Compound & System & Method & Remark & Core-level C 1s binding-energy shift (relative to C bonded to 3 H and C in gaseous SiH3(NiPr2)) [eV] \\
\hline
(101) surface of α-cristobalite SiO2 with a single-silanol density of 4.9 nm⁻² & C atom (in a molecule with no bond to the surface; bonded to 3 H and C; one of 4 alike) of intact adsorbed SiH3(NiPr2), coverage 0.61 per nm² & HSE06 ΔSCF on r2SCAN+rVV10 geometries & not checked against measurements & 0.07 \\